First-principles data

formula & space group & method & remark & formation energy referenced to the Pbca phases of AuSnSb and AgSnSb [meV/atom] \\
\hline
AgAuSn$_2$Sb$_2$ & Pca2$_1$ & PET-MAD-S 1.6 (machine-learned potential) & doubtful: the cell and its end members may not have kept one structure & 23.55 \\
Ag$_3$AuSn$_4$Sb$_4$ & Pc & r2SCAN & doubtful: it includes the strain energy of another functional's geometry & 32.31 \\